compound & space group & case & theory & volume [Å³/atom] \\
\hline
Ruddlesden–Popper Sr$_{4}$V$_{3}$O$_{10}$ & - & -0.5% biaxial strain in the (001) plane & SevenNet-l3i5 (machine-learned potential) & 12.7 \\
strontium hafnate & Cmcm & - & MACE-MPA-0 (machine-learned potential) & 13.9 \\